crystal, symmetry, system, theory, remark, result, experiment
AlZr3N, Cmcm, "substitutional Hf impurity at the Zr site (14-fold site), 5.56% Hf doping", DFT (r2SCAN), -, average DOS within approximately ±0.4 eV of the Fermi level 0.542 states/eV per atom, -
AlInSb2, P3m1, -, DFT (r2SCAN), -, mean atomic volume 32.3 Å^3/atom, -
B4As3P, P63mc, -, GFN1-xTB (tight binding), -, theoretical energy band gap 2.20 eV, -
CdCa2I6, C2/m, "neutral vacant Ca site, 27-atom supercell", rVV10, -, theoretical widest band gap in the vicinity of the Fermi level 1.635 eV; theoretical ε(lowest unoccupied) − ε(highest occupied) 0.121 eV, -
PtB, P-3m1, "(10-10) surface, 8.0 Å film", DFT (PBEsol), -, average DOS within approximately ±0.2 eV of the Fermi level 0.376 states/eV per atom, -
PtCaGe, Imm2, "(100) surface, 10.8 Å thick film", PET-OMAD-S (machine-learned potential), -, surface energy γ 1.09 J/m2, -
Ta2TiSi3C6, P3m1, "neutral Si vacancy (site 1 of 3), 36-atom cell", DFT (r2SCAN), -, mean outward NN displacement Δr around the defect 0.375 angstrom; largest displacement magnitude among host-lattice atoms 0.439 angstrom, -
6H-RuBaO3, -, "substitutional Au impurity at the Ru site (site 2 of 2), substituted fraction x = 1/6", DFT (PBEsol), -, average DOS within approximately ±0.4 eV of the Fermi level 0.642 states/eV per atom, -
Ni2Cu2PdSc, Imm2, -, DFT (r2SCAN), -, mean atomic volume 13.0 Å^3/atom, -
InZnMoF6, P312, "neutral In self-interstitial, 27-atom supercell", DFT (PBEsol), doubtful, total magnetization of the cell 10 Bohr magnetons, -
Al2NP, R3m, "(11-20) surface, 3.5 Å thick film", LAK, doubtful: it includes the strain energy of another functional's geometry, surface energy γ 0.43 J/m2, -
SrMg2SnSi, I4mm, "(100) surface, 9.2 Å film", hybrid DFT (HSE06), doubtful: it includes the strain energy of another functional's geometry, surface energy γ 0.84 J/m2, -
LaAg3Sb2, P-3m1, "(10-10) surface, 12.0 Å film", PBEsol+D3, -, theoretical energy band gap 0.00 eV, -
ZnNi3Ta2, P63/mmc, "(10-10) surface, 8.4 Å thick film", DFT (PBEsol), -, surface energy γ 2.86 J/m2, -
CuKTe, P63/mmc, "substitutional Zn impurity at the Cu site, substituted fraction x = 1/8", DD-RSH-CAM, doubtful, total magnetization of the cell 0.500 Bohr magnetons; largest local magnetic moment (spin contribution) 0.048 Bohr magnetons, -
Cu5HfSc4, P4/mmm, "(101) surface, 9.4 Å thick film", DFT (r2SCAN), -, surface energy γ 1.85 J/m2, -
Al3V5, I-4m2, -, DFT (PBEsol), -, lowest q = 0 optical phonon frequency ν_opt (minus sign if imaginary) 156.3 cm^-1, -
Na2FrSbS4, I-42m, "substitutional P impurity at the Sb site, substituted fraction x = 1/4", PET-MAD-S 1.6 (machine-learned potential), -, ΔE_sub -0.59 eV, -
Co4Fe, -, "film with its surfaces parallel to the (0001) planes, approximately 8 Å thick, {111} in cubic notation, with nickel replacing the outermost cobalt", WC, -, average DOS within approximately ±0.2 eV of the Fermi level 1.254 states/eV per atom; near-EF spin polarization -71.24 %; largest local magnetic moment (spin contribution) 2.587 Bohr magnetons, -
AlMgB4, P6/mmm, -, hybrid DFT (HSE06), -, average DOS within approximately ±0.2 eV of the Fermi level 0.079 states/eV per atom, -
V2Ru, Cmcm, "(010) surface, 12.6 Å film", DFT (LDA), doubtful: it includes the strain energy of another functional's geometry, surface energy γ 2.83 J/m2, -
Zr4ScN5, I4/m, -, PET-MAD-S 1.6 (machine-learned potential), -, incompressibility 217 GPa, -
Y5Ge3, P63/mcm, "substitutional Sc impurity at the Y site (8-fold site), substituted fraction x = 1/20", DFT (PBEsol), -, ΔE_sub 0.01 eV, -
Sn4HfS9Se, Cm, "ultrathin sheet, 2 ML", HSEsol, -, average electron effective mass 0.76 mₑ, -
Ba4P2O, Cmce, "(110) surface, 9.7 Å thick film", DFT (PBEsol), -, surface energy γ 0.57 J/m2, -
Mo2WTaSe8, Imm2, "substitutional Sc impurity at the Mo site, substituted fraction x = 1/4", HSE06+D3(BJ), "doubtful: the cells may differ in a second way, such as a distortion that only some of them made, so their differences needn't come from the stated change", average DOS within approximately ±0.4 eV of the Fermi level 0.313 states/eV per atom, -
Ga4SbAs3, Amm2, -, WC, -, theoretical energy band gap 0.00 eV, "GaAs0.75Sb0.25 (alloy, F-43m): band gap 1.08 eV (film, 300 K, photoemission)"
TaAs, I41md, "Ca substituting for Ta, 1 in 18", PET-OMat-S (machine-learned potential), -, ΔE_sub 0.60 eV, -
CrOCl, Pmmn, "ultrathin sheet, 2 ML", LDA+U, -, magnetization M 1.00 Bohr magnetons per atom, -
Zr3Hf4C7, R-3m, "neutral vacant Zr site (site 2 of 2), 42-atom supercell", DFT (r2SCAN), -, average DOS within approximately ±0.4 eV of the Fermi level 0.261 states/eV per atom, -
Zn7AuY2, C222, "substitutional Al impurity at the Zn site (site 2 of 5), substituted fraction x = 1/21", SG4, -, average DOS within approximately ±0.4 eV of the Fermi level 0.519 states/eV per atom, -
trirutile Ta2ZnO6, -, -, hybrid DFT (HSE06), -, theoretical widest band gap in the vicinity of the Fermi level 4.422 eV; theoretical ε(lowest unoccupied) − ε(highest occupied) 4.422 eV, Ta2ZnO6 (Pbcn): band gap 4.36 eV